{"compound": "bare, unpassivated NiSi(010) (space group No. 62, Pnma setting, b shortest)", "system": "I atom (in I2Ti; bonded to Ti, and to Ni of the surface; one of 2 alike) of reacted TiI4 (split into I2Ti (on Ni and Si), I (on Si) and I (on Ni)), adsorption density 0.89 nm⁻²", "method": "RPBE ΔSCF on r²SCAN+rVV10 geometries", "remark": "not checked against measurements; the thin slab distorts; the surface is metastable, as it has a lower form; other products may be lower", "core-level I 3d5/2 binding-energy shift (relative to I bonded to Ti in gaseous titanium tetraiodide, after adding the adsorbate-free surface's work function) [eV]": -2.30}
{"compound": "uncovered (111) face of CoSi2 with a terminal silicon–cobalt–silicon trilayer", "system": "I atom (bonded to Si, and to Co of the surface) of intact adsorbed SiI4, adsorption density 0.91 nm⁻²", "method": "RPBE ΔSCF on r²SCAN+rVV10 geometries", "remark": "not checked against measurements; at best metastable, as a reacted form is lower", "ΔBE(I 3d5/2) vs. I bonded to Si in SiI4(g) (adsorbate-free surface work function Φ added) [eV]": -1.27}
{"compound": "low-cristobalite SiO2 (101) facet terminated by single silanols at 4.9/nm²", "system": "I atom (bonded to Al; accepting an H bond from O; one of 3 alike) of intact adsorbed AlI3, adsorption density 0.61 nm⁻²", "method": "HSE06 ΔSCF on r²SCAN+rVV10 geometries", "remark": "not checked against measurements", "I 3d5/2 binding energy shift relative to I bonded to Al in gas-phase AlI3 [eV]": -0.92}
{"compound": "clean (0001)-oriented α-Al2O3 surface", "system": "I atom (bonded to Ti, and to Al of the surface; I-Ti 3.14 Å, I-surface Al 2.61 Å; one of 2 alike) of intact adsorbed TiI4, adsorption density 0.73 nm⁻²", "method": "PBEsol ΔSCF on r²SCAN+rVV10 geometries", "remark": "not checked against measurements; partly dissociated, with a bond stretched by over 18%; at best metastable, as a reacted form is lower", "core-level I 3d5/2 binding-energy shift (relative to I bonded to Ti in gaseous titanium tetraiodide) [eV]": -1.64}
{"compound": "bare TiN(100)", "system": "I atom (bonded to H, and to Ti of the surface) of intact adsorbed HI, coverage 0.86 per nm²", "method": "RPBE ΔSCF on r²SCAN+rVV10 geometries", "remark": "not checked against measurements; at best metastable, as a reacted form is lower", "ΔBE(I 3d5/2) vs. I bonded to H in HI(g) (adsorbate-free surface work function Φ added) [eV]": -3.74}